Q: What does HSE06 (relaxed in HSE06) give for a water molecule added to amorphous indium–zinc oxide (In:Zn = 1:3), either intact or as two hydroxyl groups (mean over sites beside voids) (remark: a learned potential made the glass; not checked against measurements, and a related check on crystals missed; the sites that gave a value needn't be typical)?
A: The ΔE(molecule → 2 OH) is -0.51 eV.